Calculated properties

## MgCdTe2 [P3m1], -1.5% biaxial strain in the (0001) plane
PBEsol results
a-axis length: 4.507 Å
lattice parameter c: 7.558 Å
mass per unit volume: 4.895 g/cm³
mean nearest-neighbour distance: 2.780 Å
shortest center-to-vertex distance in the Mg coordination polyhedron: 2.767 Å
longest Mg bond length in the first coordination shell: 2.792 Å

## Ag4AlVO6 [F222], +1% uniaxial strain along [010]
PBE results
a-axis length: 7.841 Å
lattice parameter b: 8.306 Å
lattice parameter c: 18.43 Å
mass per unit volume: 6.698 g/cm³
mean nearest-neighbour distance: 1.987 Å
shortest center-to-vertex distance in the V coordination polyhedron: 1.843 Å

## Ge2SSe [Pmn21], -1.2% biaxial strain in the (010) plane
rev-vdW-DF2 results
a-axis length: 3.742 Å
lattice parameter b: 10.86 Å
lattice parameter c: 4.302 Å
mass per unit volume: 4.867 g/cm³
mean nearest-neighbour distance: 2.510 Å
shortest center-to-vertex distance in the Se coordination polyhedron: 2.573 Å

## AuInSn [Cm], +1% biaxial strain in the (001) plane
LDA results
a-axis length: 15.51 Å
lattice parameter b: 4.659 Å
lattice parameter c: 6.464 Å
mass per unit volume: 10.18 g/cm³
mean nearest-neighbour distance: 2.815 Å
shortest center-to-vertex distance in the Au coordination polyhedron: 2.796 Å

## W2Ti2Si3Ge [Pmm2], +1% biaxial strain in the (010) plane
PBEsol results
a-axis length: 3.072 Å
lattice parameter b: 7.973 Å
lattice parameter c: 4.828 Å
mass per unit volume: 8.711 g/cm³
mean nearest-neighbour distance: 2.601 Å
shortest center-to-vertex distance in the Ti coordination polyhedron: 2.601 Å

## AgCu3Ni2Sn2 [Amm2]
PBE results
a-axis length: 4.389 Å
lattice parameter b: 5.692 Å
lattice parameter c: 9.461 Å
mass per unit volume: 9.180 g/cm³
mean nearest-neighbour distance: 2.643 Å

## PtIrGe2 [Pmc21], -0.8% biaxial strain in the (001) plane
PBEsol results
a-axis length: 3.646 Å
lattice parameter b: 6.131 Å
lattice parameter c: 5.578 Å
mass per unit volume: 14.19 g/cm³
mean nearest-neighbour distance: 2.464 Å
shortest center-to-vertex distance in the Ir coordination polyhedron: 2.462 Å

## Ba3LaCr2O8 [Amm2]
PBE+U results
a-axis length: 5.640 Å
lattice parameter b: 5.658 Å
lattice parameter c: 13.02 Å

## Si3C [R3m], at 15 GPa
PBEsol results
a-axis length: 3.134 Å
mass per unit volume: 3.138 g/cm³
mean nearest-neighbour distance: 1.961 Å
shortest center-to-vertex distance in the Si coordination polyhedron: 1.861 Å
longest Si bond length in the first coordination shell: 2.276 Å
(V − V_0)/V_0: -10.26 %

## beta-MnO2 [P42/mnm], +1% uniaxial strain along [001]
PBEsol results
a-axis length: 4.363 Å
lattice parameter c: 2.860 Å
mass per unit volume: 5.303 g/cm³
mean nearest-neighbour distance: 1.873 Å
shortest center-to-vertex distance in the Mn coordination polyhedron: 1.873 Å
longest Mn bond length in the first coordination shell: 1.876 Å
experiment: unstrained MnO2 (tetragonal, P42/mnm): a = 4.44, c = 2.89 Å; unstrained MnO2 (β, P42/mnm): density = 5.03 g/cm³

## KScHf2O6 [Amm2], at 5 GPa
r2SCAN results
a-axis length: 8.079 Å
lattice parameter b: 5.608 Å
lattice parameter c: 5.831 Å
mass per unit volume: 6.750 g/cm³
mean nearest-neighbour distance: 2.074 Å
shortest center-to-vertex distance in the Sc coordination polyhedron: 1.976 Å

## La2NiO4 [Fmmm], -1.2% biaxial strain in the (110) plane
PBEsol results
a-axis length: 5.484 Å
lattice parameter b: 5.347 Å
lattice parameter c: 12.27 Å
mass per unit volume: 7.397 g/cm³
mean nearest-neighbour distance: 2.097 Å
shortest center-to-vertex distance in the Ni coordination polyhedron: 1.915 Å
experiment: unstrained La2NiO4 (Fmmm): density = 7.02 g/cm³ (powder, 298 K, from literature cell parameters, X-ray density)